Relaxed structures from a DFT study of these cases:
- interstitial N in Cu2Al3 (P-3m1)
- interstitial N next to a vacancy of Al in Cu2Al3 (P-3m1)
- off-center N on Cu's site in Cu2Al3 (P-3m1)
- N at a vacancy of Cu near Cu on Al's site in Cu2Al3 (P-3m1)

They can include metastable forms and reference structures, such as a clean host or a free molecule. Learned potentials proposed many of the starting structures, and made any amorphous part.

A periodic cell (Al107Cu72N), relaxed in r2SCAN:
180
Lattice="0 0 14.9769 0 14.2101 4.9923 -12.3063 7.105 -4.9923" pbc="T T T"
Al -10.263 5.953 -3.242
Al -10.439 8.377 -1.812
Al -8.216 4.748 -1.748
Cu -10.262 5.933 -0.796
Cu -6.149 5.928 -0.783
Cu -8.224 9.466 -0.798
Cu -10.26 13.015 -0.795
Cu -12.294 16.576 -0.799
Cu -12.275 9.495 -0.598
Al -6.148 3.555 -0.021
Al -12.3 7.114 -0.005
Al -8.218 7.112 -0.035
Al -6.163 10.649 -0.01
Al -10.246 10.665 -0.012
Al -12.297 14.196 -0.037
Al -10.237 17.745 0.003
Al -1.955 3.393 0.434
Cu -8.2 4.74 0.793
Cu -4.098 4.761 0.757
Cu -10.25 8.291 0.789
Cu -6.159 8.286 0.794
Cu -8.207 11.832 0.787
Cu -12.299 11.854 0.803
Cu -10.242 15.375 0.793
Cu -12.276 18.889 0.786
Al -10.247 5.921 1.745
Al -6.163 5.928 1.748
Al -8.207 9.465 1.746
Al -4.107 9.469 1.741
Al -6.161 13.023 1.733
Al -12.293 16.544 1.746
Al -4.199 2.445 1.834
Al -2.024 5.952 1.768
Al -12.3 9.483 1.82
Al -10.255 13.022 1.754
Al -8.207 16.586 1.751
N -2.357 2.272 1.866
Al -1.786 1.244 3.237
Al -0.001 4.558 3.183
Al -8.199 4.734 3.243
Al -10.248 8.28 3.244
Al -6.16 8.295 3.24
Al -2.047 8.298 3.244
Al -8.214 11.833 3.238
Al -4.11 11.828 3.227
Al -10.25 15.391 3.245
Al -6.174 15.396 3.235
Al -12.288 18.931 3.231
Al -4.11 4.778 3.264
Al -12.302 11.861 3.259
Cu -6.163 5.937 4.199
Cu -2.038 5.929 4.206
Cu -12.303 9.476 4.233
Cu -8.21 9.47 4.202
Cu -4.108 9.469 4.193
Cu -10.245 13.035 4.212
Cu -6.183 13 4.169
Cu -2.049 12.997 4.161
Cu -12.303 16.576 4.195
Cu -8.212 16.585 4.197
Cu -4.119 16.58 4.193
Cu -4.173 2.421 4.334
Al -4.151 14.163 4.895
Al -6.185 3.58 5.034
Al -2.054 3.574 4.999
Al -8.21 7.102 4.986
Al -4.102 7.101 4.995
Al -6.163 10.645 4.989
Al -2.045 10.643 4.997
Al -10.251 10.665 5.005
Al -12.299 14.213 5.007
Al -8.19 14.219 5.004
Al -10.254 17.769 4.992
Cu -2.028 15.106 5.523
Cu -2.065 1.217 5.779
Cu -4.113 4.743 5.816
Cu -10.247 8.29 5.78
Cu -6.161 8.278 5.784
Cu -2.044 8.269 5.788
Cu -12.302 11.849 5.795
Cu -4.113 11.802 5.773
Cu -8.202 11.85 5.791
Cu -10.243 15.4 5.791
Cu -6.115 15.4 5.797
Cu -12.305 18.955 5.774
Al -10.253 5.926 6.741
Al -8.204 9.478 6.747
Al -4.101 9.455 6.738
Al -2.027 12.945 6.711
Al -6.141 13.026 6.73
Al -12.303 16.585 6.738
Al -8.177 16.581 6.742
Al -4.107 2.371 6.789
Al -6.161 5.928 6.753
Al -2.046 5.91 6.752
Al -12.284 9.475 6.762
Al -10.264 13.026 6.758
Al -2.056 1.188 8.234
Al -10.253 8.3 8.235
Al -6.147 8.297 8.238
Al -2.046 8.286 8.239
Al -8.212 11.838 8.243
Al -4.098 11.841 8.218
Al -10.248 15.396 8.239
Al -4.103 4.749 8.253
Al -6.131 15.39 8.254
Cu -2.041 13.062 9.139
Cu -4.109 2.372 9.216
Cu -6.152 5.929 9.201
Cu -2.05 5.928 9.215
Cu -12.29 9.451 9.237
Cu -8.198 9.48 9.196
Cu -4.092 9.48 9.185
Cu -10.256 13.02 9.205
Cu -6.145 13.022 9.181
Cu -8.196 16.573 9.19
Cu -10.257 20.118 9.187
Al -4.087 14.24 9.917
Al -6.159 3.558 9.994
Al -2.053 3.561 10
Al -8.193 7.103 9.97
Al -4.102 7.113 9.997
Al -6.153 10.659 9.986
Al -2.047 10.673 9.963
Al -8.201 14.204 9.993
Al -10.252 17.754 9.981
Al -12.303 21.31 9.986
Al -10.295 10.633 10.067
Cu -10.235 8.265 10.726
Cu -12.303 11.903 10.712
Cu -2.053 1.189 10.757
Cu -8.206 4.746 10.788
Cu -4.108 4.748 10.786
Cu -6.158 8.295 10.783
Cu -2.047 8.287 10.787
Cu -8.216 11.832 10.772
Cu -4.102 11.858 10.757
Cu -10.251 15.388 10.783
Cu -6.154 15.402 10.791
Cu -12.299 18.945 10.769
Cu -8.218 18.95 10.787
Al -6.147 5.926 11.746
Al -8.256 9.456 11.738
Al -4.104 9.483 11.726
Al -10.282 13.006 11.741
Al -6.155 13.026 11.721
Al -2.056 13.047 11.703
Al -12.298 16.58 11.73
Al -8.214 16.57 11.739
Al -2.046 5.903 11.773
Al -2.044 1.258 13.176
Al -4.097 4.717 13.234
Al -0.001 4.688 13.241
Al -6.167 8.3 13.227
Al -2.056 8.284 13.235
Al -8.207 11.835 13.216
Al -4.1 11.85 13.208
Al -0.006 11.852 13.213
Al -10.251 15.379 13.226
Al -6.158 15.385 13.23
Al -12.295 18.947 13.222
Al -8.195 18.931 13.232
Cu -2.054 5.868 14.234
Cu -4.106 9.486 14.17
Cu -0.004 9.486 14.173
Cu -6.153 13.012 14.169
Cu -2.053 13.032 14.163
Cu -8.199 16.562 14.188
Cu -10.223 20.105 14.172
Al -0.006 7.129 14.946
Al -4.093 7.119 14.971
Al -2.053 10.669 14.971
Al -8.204 14.194 14.965
Al -4.108 14.206 14.974
Al -12.242 21.275 14.972
Cu -2.049 8.306 15.774
Cu -4.113 11.838 15.754
Cu -6.167 15.393 15.761
Al -2.052 13.034 16.71
Al -4.127 16.584 16.731

A periodic cell (Al108Cu71N), relaxed in r2SCAN:
180
Lattice="0 0 14.9769 0 14.2101 4.9923 -12.3063 7.105 -4.9923" pbc="T T T"
Al -10.243 5.933 -3.252
Al -10.398 8.294 -1.795
Al -8.206 4.747 -1.743
Cu -4.089 2.36 -0.801
Cu -6.147 5.92 -0.797
Cu -10.273 5.951 -0.768
Cu -8.32 9.469 -0.809
Cu -10.261 13.027 -0.78
Al -6.137 3.55 0.005
Al -8.187 7.101 0.004
Al -10.353 10.629 0.004
Al -6.199 10.636 0
Al -8.212 14.206 0.009
Cu -4.077 4.728 0.799
Cu -10.204 8.275 0.793
Cu -6.122 8.274 0.809
Cu -8.241 11.828 0.787
Cu -10.249 15.413 0.808
Al -4.048 2.354 1.743
Al 0 2.364 1.659
Al -6.132 5.908 1.75
Al -8.179 9.461 1.748
Al -6.176 13.017 1.744
Al -10.23 5.928 1.75
Al -2.048 5.941 1.758
Al -4.096 9.47 1.758
Al -10.257 13.044 1.757
Al -8.2 16.587 1.76
Al -1.908 1.189 3.198
N 0 1.401 3.242
Al -8.196 4.733 3.238
Al -4.072 4.725 3.245
Al -10.246 8.289 3.224
Al -6.148 8.276 3.248
Al -8.216 11.831 3.238
Al -4.115 11.837 3.237
Al -6.158 15.393 3.246
Al 0 4.759 3.273
Al -2.048 8.299 3.254
Al -10.252 15.401 3.254
Cu -3.986 2.364 4.183
Cu -10.246 5.917 4.195
Cu -6.136 5.901 4.196
Cu -2.045 5.922 4.212
Cu -8.197 9.468 4.204
Cu -4.107 9.473 4.208
Cu 0 9.499 4.197
Cu -10.255 13.028 4.205
Cu -6.17 13.02 4.192
Cu -2.062 13.025 4.171
Cu -8.204 16.59 4.207
Al 0 0.275 4.802
Al -6.107 3.531 4.992
Al -1.954 3.524 4.996
Al -8.188 7.094 4.979
Al -4.094 7.101 5.002
Al 0 7.133 4.992
Al -10.264 10.654 4.972
Al -6.157 10.659 5.002
Al -2.057 10.67 4.997
Al -8.206 14.219 4.999
Al -4.123 14.194 4.964
Al -10.262 17.782 4.997
Cu -2.084 15.375 5.694
Cu -8.177 4.721 5.776
Cu -4.066 4.723 5.779
Cu 0 4.773 5.79
Cu -10.24 8.28 5.752
Cu -6.145 8.288 5.789
Cu -2.057 8.308 5.8
Cu -8.215 11.848 5.784
Cu -4.111 11.843 5.795
Cu 0 11.844 5.784
Cu -10.255 15.41 5.797
Cu -6.144 15.398 5.796
Cu -8.19 18.937 5.784
Al 0 2.358 6.625
Al -6.13 5.912 6.736
Al -2.05 5.939 6.749
Al -8.198 9.473 6.736
Al 0 9.481 6.747
Al -10.262 13.031 6.746
Al -6.159 13.03 6.743
Al -2.063 13.038 6.732
Al -8.186 16.572 6.75
Al -4.106 9.482 6.753
Al -8.191 4.732 8.229
Al -4.09 4.726 8.23
Al 0 4.733 8.23
Al -10.254 8.282 8.183
Al -6.148 8.288 8.238
Al -2.054 8.296 8.246
Al -8.21 11.842 8.236
Al 0 11.845 8.226
Al -4.1 11.852 8.242
Al -10.248 15.401 8.241
Al -6.092 15.399 8.245
Cu 0 2.364 9.121
Cu -10.245 5.92 9.163
Cu -6.136 5.915 9.184
Cu -2.052 5.923 9.197
Cu -8.217 9.465 9.184
Cu -4.103 9.485 9.2
Cu 0 9.481 9.195
Cu -10.263 13.021 9.194
Cu -6.16 13.025 9.188
Cu -2.033 13.056 9.217
Cu -8.173 16.578 9.197
Al 0 0.008 9.955
Al -2.042 3.549 9.964
Al -6.149 3.554 9.994
Al -8.183 7.089 9.956
Al -4.1 7.114 9.991
Al 0 7.111 9.989
Al -10.274 10.647 9.978
Al -6.17 10.655 9.989
Al -2.044 10.677 9.99
Al -8.216 14.204 9.987
Al -4.12 14.206 9.989
Al -10.244 17.763 9.98
Cu -10.223 8.27 10.686
Cu 0 11.934 10.728
Cu -8.195 4.738 10.787
Cu -4.091 4.743 10.776
Cu 0 4.744 10.779
Cu -6.162 8.293 10.788
Cu -2.051 8.305 10.789
Cu -8.229 11.833 10.783
Cu -4.117 11.832 10.777
Cu -10.261 15.402 10.789
Cu -6.184 15.379 10.794
Cu -2.102 15.381 10.777
Al 0 2.363 11.684
Al -6.148 5.925 11.736
Al -2.044 5.926 11.739
Al -8.258 9.459 11.727
Al -4.12 9.467 11.742
Al 0 9.504 11.728
Al -10.259 13.046 11.743
Al -6.174 13.013 11.734
Al -2.076 13.033 11.735
Al -8.21 16.575 11.742
Al -4.127 16.566 11.733
Al -10.241 20.118 11.715
Al -4.096 4.737 13.228
Al 0 4.723 13.236
Al -6.214 8.294 13.237
Al -2.058 8.296 13.234
Al -8.234 11.83 13.23
Al -4.11 11.838 13.223
Al 0 11.873 13.192
Al -10.258 15.404 13.239
Al -6.159 15.381 13.232
Al -2.06 15.394 13.209
Cu 0 2.337 14.122
Cu -2.044 5.916 14.186
Cu -4.133 9.473 14.189
Cu 0 9.493 14.174
Cu -6.17 13.006 14.181
Cu -2.06 13.022 14.18
Cu -8.2 16.578 14.193
Cu -4.109 16.573 14.188
Al -2.032 3.542 14.97
Al -4.09 7.099 14.98
Al 0 7.105 14.993
Al -2.063 10.658 14.972
Al -4.118 14.199 14.964
Al -10.25 17.775 14.982
Cu 0 11.848 15.745
Cu -2.066 15.385 15.736
Cu 0 4.735 15.817
Cu -2.045 8.297 15.781
Cu -4.129 11.826 15.761
Cu -6.161 15.393 15.774
Al 0 9.486 16.724
Al -2.065 13.013 16.707
Al -4.108 16.578 16.721
Al 0 11.856 18.205
Al -2.052 15.387 18.168
Al 0 14.197 19.926

A periodic cell (Al108Cu71N), relaxed in r2SCAN:
180
Lattice="0 0 14.9769 0 14.2101 4.9923 -12.3063 7.105 -4.9923" pbc="T T T"
Al -10.164 8.092 -1.78
Cu -4.085 2.367 -0.785
Cu -6.151 5.922 -0.787
Cu -8.381 9.525 -0.77
Cu -10.267 12.981 -0.746
Al -10.79 10.46 -0.408
Al -8.199 7.104 0.021
Al -6.22 10.637 0.004
Al -8.215 14.187 0.01
Cu -2.033 1.179 0.801
Cu -4.104 4.735 0.793
Cu -10.248 8.316 0.756
Cu -6.125 8.267 0.813
Cu -8.274 11.807 0.77
Cu -10.241 15.414 0.801
Al -10.247 5.934 1.733
Al -2.097 5.949 1.719
Al -8.195 9.457 1.748
Al -6.179 13.004 1.746
Al -10.243 20.057 1.722
Al 0 2.334 1.778
Al -4.073 2.382 1.759
Al -6.138 5.906 1.76
Al -4.103 9.471 1.761
Al -10.256 13.046 1.776
Al -8.19 16.569 1.756
Al 0 5.09 3.085
Al -8.202 4.741 3.24
Al -10.26 8.304 3.217
Al -6.157 8.282 3.249
Al -8.226 11.824 3.225
Al -4.107 11.837 3.236
Al -10.249 15.397 3.245
Al -8.186 18.932 3.247
Al -4.071 4.737 3.252
Al -2.042 8.283 3.254
Al -6.14 15.38 3.253
N 0 3.244 3.389
Cu -3.926 2.42 4.222
Cu -10.259 5.933 4.179
Cu -6.15 5.908 4.206
Cu -2.039 5.876 4.246
Cu -8.208 9.462 4.205
Cu -4.106 9.465 4.206
Cu 0 9.49 4.188
Cu -10.24 13.043 4.228
Cu -6.155 13.008 4.196
Cu -2.051 13.031 4.172
Cu -8.195 16.569 4.206
Cu -10.258 20.072 4.204
Al -1.517 3.355 4.585
Al 0 0.144 4.861
Al -6.086 3.532 4.996
Al -8.204 7.095 4.99
Al -4.091 7.082 5.003
Al 0 7.137 5.048
Al -6.161 10.643 4.995
Al -10.262 10.657 4.989
Al -2.059 10.661 4.969
Al -8.187 14.212 5.002
Al -4.094 14.202 5.007
Al -10.254 17.754 5.007
Al -6.144 17.755 4.993
Cu -2.058 1.211 5.749
Cu -8.173 4.72 5.779
Cu -4.032 4.702 5.762
Cu -10.25 8.289 5.774
Cu -6.153 8.273 5.794
Cu -2.065 8.309 5.793
Cu -8.208 11.839 5.779
Cu -4.123 11.825 5.786
Cu 0 11.834 5.771
Cu -10.243 15.405 5.787
Cu -6.132 15.395 5.808
Cu -8.193 18.935 5.789
Cu 0 4.85 5.892
Al 0 2.4 6.676
Al -10.244 5.921 6.723
Al -6.127 5.899 6.738
Al -8.206 9.471 6.746
Al -4.117 9.464 6.748
Al 0 9.481 6.736
Al -10.25 13.045 6.741
Al -6.159 13.029 6.748
Al -2.063 12.952 6.714
Al -2.05 5.941 6.769
Al -8.178 16.573 6.753
Al -2.047 1.199 8.21
Al -4.081 4.719 8.218
Al -10.263 8.293 8.231
Al -6.166 8.275 8.245
Al -2.057 8.292 8.238
Al -8.212 11.843 8.235
Al -4.12 11.827 8.24
Al 0 11.825 8.224
Al -2.143 15.197 8.205
Al -10.24 15.423 8.233
Al 0 4.764 8.271
Al -6.086 15.41 8.258
Cu 0 2.374 9.153
Cu -10.255 5.926 9.165
Cu -6.151 5.903 9.188
Cu -2.067 5.938 9.221
Cu -8.221 9.472 9.2
Cu -4.111 9.464 9.198
Cu 0 9.472 9.181
Cu -10.264 13.046 9.167
Cu -6.155 13.027 9.197
Cu -2.048 12.967 9.196
Cu -8.166 16.59 9.203
Al 0 0.013 9.964
Al -2.044 3.552 9.981
Al -8.212 7.097 9.999
Al -4.119 7.107 9.995
Al 0 7.117 9.99
Al -2.052 10.649 10
Al -10.275 10.671 9.998
Al -6.162 10.65 9.985
Al -8.209 14.214 9.97
Al -4.107 14.209 10.006
Al -10.239 17.774 9.982
Cu 0 11.894 10.741
Cu -4.098 4.734 10.772
Cu 0 4.748 10.772
Cu -10.273 8.284 10.785
Cu -6.174 8.29 10.8
Cu -2.063 8.3 10.779
Cu -8.202 11.84 10.777
Cu -4.114 11.83 10.781
Cu -10.249 15.411 10.787
Cu -6.181 15.372 10.798
Al 0 2.363 11.716
Al -6.147 5.924 11.74
Al -2.057 5.94 11.733
Al -8.233 9.487 11.744
Al -4.128 9.468 11.746
Al 0 9.497 11.719
Al -6.168 13.011 11.745
Al -2.059 13.039 11.718
Al -10.209 13.054 11.704
Al -8.203 16.576 11.745
Al -4.112 16.562 11.733
Al -2.043 1.188 13.223
Al -4.094 4.738 13.227
Al 0 4.737 13.179
Al -2.066 8.318 13.225
Al -8.236 11.842 13.236
Al -4.104 11.846 13.225
Al 0 11.868 13.196
Al -10.264 15.388 13.239
Al -6.15 15.387 13.234
Al -8.199 18.942 13.221
Al -6.221 8.305 13.251
Cu 0 2.379 14.181
Cu -2.042 5.941 14.16
Cu -4.141 9.485 14.195
Cu 0 9.519 14.163
Cu -6.156 13.013 14.19
Cu -2.048 13.038 14.163
Cu -8.2 16.57 14.19
Cu -4.098 16.567 14.19
Al 0 7.173 14.928
Al -2.031 3.566 14.99
Al -4.098 7.108 14.962
Al -2.067 10.669 14.974
Al -4.103 14.2 14.975
Al -6.145 17.748 14.979
Al -10.247 17.766 14.954
Cu 0 4.846 15.623
Cu 0 11.849 15.746
Cu -2.057 8.306 15.779
Cu -4.134 11.825 15.764
Cu -6.153 15.378 15.778
Cu -2.057 15.394 15.759
Cu -8.183 18.93 15.771
Al 0 9.48 16.72
Al -2.063 13.026 16.707
Al -4.101 16.576 16.73
Al 0 11.854 18.199
Al 0 14.205 19.955

A periodic cell (Al107Cu72N), relaxed in r2SCAN:
180
Lattice="0 0 14.9769 0 14.2101 4.9923 -12.3063 7.105 -4.9923" pbc="T T T"
Cu -12.3 7.102 -4.784
Al -10.34 5.97 -3.441
Al -12.303 9.451 -3.267
Al -8.217 4.744 -1.802
Al -10.237 8.3 -1.788
Al -12.296 11.841 -1.747
Cu -10.255 5.921 -0.92
Cu -4.061 2.345 -0.782
Cu -6.143 5.91 -0.799
Cu -12.296 9.482 -0.803
Cu -8.197 9.496 -0.79
Cu -10.254 13.07 -0.789
Cu -12.245 16.704 -0.805
Al -12.296 7.099 -0.058
Al -8.208 7.104 -0.054
Al -6.12 3.534 -0.023
Al -4.091 7.101 0.007
Al -10.251 10.693 -0.018
Al -6.146 10.674 0.009
Al -10.254 17.778 0.223
Cu -8.173 4.719 0.723
Cu -10.252 8.324 0.736
Cu -2.08 1.201 0.797
Cu -4.074 4.735 0.799
Cu -6.153 8.291 0.783
Cu -8.189 11.868 0.799
Cu -10.252 15.385 0.809
Al -10.254 5.92 1.598
Al -6.136 5.918 1.729
Al -8.196 9.49 1.736
Al -8.152 16.546 1.75
Al -4.098 2.366 1.756
Al -2.038 5.946 1.768
Al -4.1 9.467 1.761
Al -10.252 13.032 1.756
Al -6.115 13.009 1.771
Al -2.04 1.178 3.235
Al -8.19 4.729 3.162
Al -4.083 4.741 3.249
Al -10.251 8.304 3.175
Al -6.151 8.287 3.233
Al -10.255 15.406 3.242
Al -2.005 8.345 3.262
Al -4.03 11.844 3.265
Al -8.19 11.853 3.251
Al -6.121 15.383 3.258
Cu -10.251 5.919 3.946
Cu -4.092 2.362 4.208
Cu -6.157 5.908 4.178
Cu -2.034 5.947 4.214
Cu -12.291 9.474 4.188
Cu -8.207 9.478 4.185
Cu -4.112 9.456 4.208
Cu -10.256 13.033 4.208
Cu -6.122 13.018 4.218
Cu -1.935 13.01 4.206
Cu -8.19 16.575 4.193
Al -12.291 7.096 4.908
Al -8.217 7.1 4.903
Al -10.256 17.766 4.939
Al -6.14 3.545 4.975
Al -2.046 3.559 4.995
Al -4.126 7.085 5.007
Al -0.003 7.154 4.986
Al -6.165 10.642 5.012
Al -2.073 10.637 5.003
Al -10.249 10.666 4.985
Al -8.195 14.202 4.999
Al -4.058 14.18 4.993
Cu -8.178 4.721 5.709
Cu -10.258 8.315 5.728
Cu -2.042 1.179 5.776
Cu -4.116 4.722 5.806
Cu -0.007 4.761 5.787
Cu -6.18 8.271 5.782
Cu -2.098 8.25 5.807
Cu -12.286 11.826 5.807
Cu -8.208 11.827 5.805
Cu -4.127 11.821 5.805
Cu -0.052 11.781 5.766
Cu -10.257 15.393 5.776
Cu -6.137 15.371 5.791
Al -10.253 5.92 6.317
Al 0 2.381 6.725
Al -6.231 5.889 6.741
Al -0.051 9.433 6.743
Al -2.03 13.034 6.717
Al -8.193 16.565 6.721
Al -4.089 2.361 6.755
Al -2.082 5.899 6.76
Al -12.235 9.416 6.761
Al -8.28 9.405 6.752
Al -4.132 9.454 6.751
Al -10.248 13.027 6.753
Al -6.168 13.002 6.76
N -10.243 5.914 8.136
Al -2.044 1.18 8.23
Al -0.011 4.744 8.242
Al -6.205 8.259 8.239
Al -2.082 8.272 8.248
Al -4.097 11.833 8.237
Al 0 11.82 8.197
Al -10.252 15.393 8.225
Al -6.148 15.376 8.242
Al -4.174 4.737 8.255
Al -8.565 4.945 8.26
Al -10.325 7.838 8.326
Al -12.272 11.779 8.257
Al -8.23 11.774 8.254
Cu -4.083 2.358 9.206
Cu -6.295 5.905 9.175
Cu -2.086 5.908 9.208
Cu -12.234 9.381 9.198
Cu -8.282 9.357 9.18
Cu -4.14 9.45 9.195
Cu -0.016 9.456 9.194
Cu -10.245 13.043 9.201
Cu -6.167 12.998 9.206
Cu -2.053 13.013 9.181
Cu -8.195 16.588 9.17
Al -10.257 17.776 9.895
Al -6.124 3.536 9.999
Al -2.024 3.533 10.007
Al -4.144 7.072 9.983
Al -0.01 7.091 9.994
Al -6.197 10.635 9.979
Al -2.08 10.636 9.967
Al -10.248 10.687 9.996
Al -12.299 14.228 10.005
Al -8.199 14.24 9.999
Al -4.106 14.203 9.988
Al -8.217 7.097 10.207
Cu -0.028 11.822 10.72
Cu -2.017 1.165 10.786
Cu -8.16 4.711 10.752
Cu -4.051 4.708 10.803
Cu -6.143 8.291 10.793
Cu -2.066 8.263 10.784
Cu -10.229 8.364 10.758
Cu -4.127 11.835 10.78
Cu -12.301 11.873 10.797
Cu -8.194 11.902 10.799
Cu -10.253 15.426 10.774
Cu -6.148 15.414 10.798
Al -6.099 5.892 11.734
Al -8.194 9.538 11.736
Al -4.106 9.467 11.741
Al -0.01 9.458 11.721
Al -2.062 13.02 11.717
Al -10.254 13.062 11.743
Al -12.285 16.678 11.744
Al -8.216 16.662 11.734
Al -4.052 2.34 11.754
Al -2.017 5.896 11.755
Al -6.15 13.064 11.753
Al -4.076 4.715 13.242
Al -6.163 8.283 13.227
Al -2.054 8.271 13.235
Al -4.114 11.848 13.234
Al -0.011 11.831 13.16
Al -8.204 11.877 13.24
Al -10.255 15.454 13.232
Al -6.189 15.456 13.247
Al -1.97 1.137 13.258
Al -11.951 19.233 13.318
Cu -2.029 5.898 14.203
Cu -4.108 9.471 14.192
Cu -0.006 9.473 14.17
Cu -2.044 13.012 14.173
Cu -6.16 13.063 14.2
Cu -8.261 16.709 14.167
Al -2.003 3.53 14.978
Al -2.056 10.648 14.97
Al -4.072 14.196 14.999
Al -8.196 14.263 14.975
Cu -0.024 11.831 15.713
Cu -2.04 8.3 15.79
Cu -4.079 11.832 15.792
Cu -6.103 15.365 15.795
Al -1.966 12.993 16.746

A periodic cell (Al107Cu72N), relaxed in r2SCAN:
180
Lattice="0 0 14.9769 0 14.2101 4.9923 -12.3063 7.105 -4.9923" pbc="T T T"
Cu -12.248 7.098 -4.947
Al -12.301 9.436 -3.258
Al -8.219 4.754 -1.782
Al -10.246 8.28 -1.764
Cu -6.15 5.917 -0.79
Cu -12.301 9.471 -0.793
Cu -8.199 9.479 -0.785
Cu -10.256 13.034 -0.789
Cu -12.278 16.624 -0.762
Al -6.136 3.543 -0.019
Al -2.038 3.546 0.009
Al -12.293 7.099 -0.028
Al -8.214 7.103 -0.025
Al -4.104 7.108 0.01
Al -10.253 10.663 0.002
Al -6.152 10.668 0.007
Al -12.298 14.233 0.003
Al -8.209 14.231 0.006
Cu -10.252 15.481 0.747
Cu -2.054 1.19 0.787
Cu -8.187 4.728 0.751
Cu -4.091 4.74 0.798
Cu -10.253 8.299 0.792
Cu -6.163 8.296 0.792
Cu -12.304 11.856 0.801
Cu -8.201 11.856 0.806
Al -10.326 20.163 1.57
Al -4.09 2.365 1.747
Al -6.146 5.921 1.741
Al -10.253 13.053 1.745
Al -2.047 5.927 1.762
Al -12.296 9.476 1.754
Al -8.209 9.478 1.757
Al -4.104 9.474 1.755
Al -6.131 13.018 1.762
Al -8.176 16.59 1.752
Al -4.093 4.737 3.247
Al 0.001 4.721 3.246
Al -6.156 8.287 3.245
Al -10.255 15.424 3.21
Al -6.144 15.392 3.243
Al -12.303 18.939 3.219
Al -10.252 8.277 3.258
Al -2.037 8.305 3.253
Al -8.197 11.846 3.251
Al -4.043 11.844 3.258
Cu -10.256 20.128 4.116
Cu -4.086 2.364 4.198
Cu -6.166 5.909 4.19
Cu -2.045 5.931 4.209
Cu -12.295 9.466 4.208
Cu -8.205 9.469 4.208
Cu -4.106 9.465 4.201
Cu -10.257 13.039 4.192
Cu -6.129 13.025 4.21
Cu -1.964 13.021 4.207
Cu -8.197 16.58 4.195
Cu -4.081 16.56 4.204
Al -2.044 3.558 4.996
Al -12.284 7.094 4.994
Al -8.222 7.094 4.985
Al -4.119 7.096 4.998
Al -10.251 10.646 5.02
Al -6.158 10.651 5.003
Al -2.065 10.651 5.003
Al -8.197 14.211 4.988
Al -4.062 14.192 4.992
Al -10.257 17.772 4.96
Cu -8.163 4.713 5.69
Cu -2.034 1.186 5.785
Cu -4.108 4.733 5.798
Cu -6.178 8.281 5.792
Cu -2.071 8.27 5.786
Cu -12.293 11.846 5.797
Cu -8.204 11.845 5.797
Cu -4.12 11.832 5.799
Cu -0.054 11.8 5.782
Cu -10.258 15.4 5.764
Cu -6.134 15.379 5.779
Cu -10.255 8.273 5.859
Al -4.089 2.368 6.749
Al -6.202 5.907 6.735
Al -4.121 9.463 6.744
Al -0.028 9.477 6.745
Al -10.25 13.037 6.743
Al -2.02 13.038 6.721
Al -8.193 16.566 6.721
Al -10.256 20.127 6.683
Al -2.068 5.91 6.751
Al -12.297 9.488 6.764
Al -8.227 9.476 6.764
Al -6.151 13.022 6.752
Al -2.04 1.182 8.242
Al -4.161 4.739 8.249
Al -0.006 4.739 8.241
Al -6.184 8.278 8.24
Al -2.058 8.282 8.234
Al -8.205 11.842 8.249
Al -4.085 11.84 8.234
Al -10.254 15.405 8.224
Al -6.142 15.388 8.232
Al -2.041 15.386 8.227
Al -8.202 18.94 8.177
Al -10.305 8.244 8.313
Al -12.296 11.842 8.253
Cu -10.255 20.102 9.115
Cu -4.092 2.366 9.198
Cu -6.266 5.918 9.177
Cu -2.08 5.916 9.2
Cu -12.297 9.475 9.217
Cu -8.215 9.463 9.207
Cu -4.118 9.456 9.191
Cu -0.008 9.462 9.194
Cu -6.144 13.024 9.202
Cu -2.047 13.019 9.19
Cu -10.248 13.051 9.195
Cu -8.193 16.58 9.163
Al -10.255 17.752 9.935
Al -6.131 3.548 10.001
Al -2.034 3.542 9.995
Al -8.294 7.077 10.017
Al -4.142 7.083 9.986
Al -0.01 7.101 9.983
Al -2.064 10.645 9.972
Al -10.252 10.681 9.984
Al -6.162 10.655 9.991
Al -8.194 14.228 9.992
Al -4.091 14.21 9.991
Al -6.129 17.745 9.957
Cu -0.016 11.832 10.746
Cu -2.023 1.173 10.794
Cu -8.15 4.724 10.777
Cu -4.063 4.719 10.797
Cu -10.239 8.34 10.778
Cu -6.177 8.28 10.773
Cu -2.072 8.272 10.773
Cu -4.108 11.84 10.781
Cu -8.194 11.872 10.792
Cu -10.255 15.403 10.779
Cu -6.137 15.396 10.79
Al -10.239 20.102 11.619
Al -4.062 2.347 11.748
Al -6.124 5.907 11.734
Al -2.037 5.914 11.747
Al -8.204 9.498 11.74
Al -4.117 9.465 11.731
Al -0.013 9.461 11.721
Al -10.255 13.035 11.741
Al -6.145 13.036 11.746
Al -2.053 13.025 11.73
Al -8.19 16.592 11.726
Al -4.094 4.723 13.236
Al -6.164 8.281 13.223
Al -2.061 8.282 13.227
Al -4.103 11.843 13.232
Al -0.002 11.833 13.183
Al -8.2 11.852 13.238
Al -10.256 15.404 13.222
Al -6.153 15.406 13.238
Al -8.336 18.957 13.186
Al -12.15 19.057 13.244
N -10.235 19.199 13.232
Al -1.979 1.149 13.259
Cu -2.052 5.92 14.198
Cu -4.114 9.471 14.181
Cu -0.009 9.468 14.166
Cu -6.151 13.039 14.194
Cu -2.035 13.017 14.185
Cu -8.222 16.613 14.211
Al -10.25 18.049 14.786
Al -0.001 7.115 14.994
Al -2.065 10.644 14.96
Al -4.082 14.205 14.988
Cu -0.03 11.831 15.699
Cu -0.001 4.748 15.784
Cu -2.052 8.292 15.783
Cu -4.091 11.841 15.783
Cu -6.132 15.383 15.773
Al -0.006 9.523 16.735
Al -1.997 13.011 16.738
